Calculations on Cd₄Zn₂S₃Se₃ (No. 156) with HSE yield a calculated band gap of 1.81 eV. With GGA-PBEsol, we obtain for Sr₂ZrSnO₆ (No. 123) a density of 5.806 g/cm³, a mean distance to the nearest neighbour of 2.212 Å, a lattice constant a of 5.781 Å, a lattice constant c of 4.117 Å and a mean distance from the Sr site to its 5 nearest neighbours of 2.893 Å.